DFT results

α-ditantalum carbide, neutral vacancy on the Ta sublattice (V_Ta), 27-atom simulation cell by r2SCAN → average outward displacement of the defect's nearest neighbors 0.087 Å, displacement d_max of the most displaced host atom 0.087 Å
Ba3Al3SiGe2 (R32), (10-10)-oriented surface, film thickness 6.6 Å by r²SCAN+D3(BJ) → density of states N(E) averaged over approximately E_F ± 0.2 eV 0.360 states/eV per atom
ordered PtGe0.5Si0.5 (Pmma), Sn-for-Ge substitution (Sn_Ge), 1/8 substitution by PBEsol (remark: doubtful) → density of states N(E) averaged over approximately E_F ± 0.4 eV 0.198 states/eV per atom
ordered Zr0.5Ti0.5Si (P21/m), (0 1 0)-oriented surface, film thickness 3.7 Å by LDA (remark: doubtful: it includes the strain energy of another functional's geometry) → surface energy γ 2.22 J/m2
ordered Ge0.5Si0.5O2 (P-421m), (1 0 0)-oriented surface, film thickness 6.5 Å by PBE → E_vac − E_VBM 8.37 eV
ordered Si0.5Ge0.5 (P21/m), As-for-Ge substitution (As_Ge) (next to 3 Ge and 1 Si), +2% biaxial strain in the (001) plane (cubic {110}), 1 in 16 substituted by PBEsol → substitution energy 0.52 eV
Ti2NbCN2 (Immm), P-for-N substitution (P_N), doped with 10% phosphorus by PBE → density of states N(E) averaged over approximately E_F ± 0.4 eV 0.392 states/eV per atom
aluminium tantalate (C2/m), (1 0 0)-oriented surface, film thickness 5.8 Å by PBEsol → E_vac − E_VBM 7.68 eV
3R-MoS2 (R3m), sheet, 5 layers by LDA → computed minimum vertical band gap 1.517 eV
SnGeBi4Te8 (C2/m), two-dimensional (2D) nanosheet, 2 monolayers by vdW-DF-C09 → conduction band minimum below the vacuum level 4.39 eV
Rb2SnF6 (P-3m1), (10-10) surface, 10.7 Å film by HSE06@PBE → E_vac − E_VBM 9.30 eV
HfTiZr2Si4O16 (C2), neutral vacancy on the Si sublattice (V_Si) (site 1 of 3), 24-atom simulation cell by PBE0 (remark: doubtful) → computed largest E_g near the Fermi energy 3.167 eV